Simulation summary

Pb2ZrNbO6 in P4mm
functional: SevenNet-0 (machine-learned potential)
ΔE (vs. Fm-3m phase): -8.74 meV per atom

Ni3Pd in #194
functional: PBEsol
remark: doubtful: it includes the strain energy of another functional's geometry
ΔE (vs. Fm-3m phase): -81.06 meV per atom

anticotunnite Na2S
functional: PET-OMAD-S (machine-learned potential)
ΔE (vs. Fm-3m phase): 27.90 meV per atom

BaSrZr2O6 in #65
functional: LDA
remark: doubtful: it includes the strain energy of another functional's geometry
ΔE (vs. Fm-3m phase): -8.21 meV per atom

ZrS2 in #141
functional: GFN1-xTB (tight binding)
remark: doubtful: it relaxed to a cell whose proportions differ from the given one's by over 8%
ΔE (vs. Fm-3m phase): -47.49 meV per atom

Cu2Te in #15
functional: RPBE
ΔE (vs. Fm-3m phase): -28.63 meV per atom

fluorite-type Al2Cu, initialized in the I4/mmm phase
functional: EAM (force field)
ΔE (vs. Fm-3m phase): 0.00 meV per atom

Ni2In-type Rb2S in #194
functional: PBEsol
ΔE (vs. Fm-3m phase): 68.10 meV per atom

Ba2ZrTiO6 in #225, initialized in the R3m phase
functional: revPBE
remark: doubtful: it includes the strain energy of another functional's geometry
ΔE (vs. Fm-3m phase): 0.03 meV per atom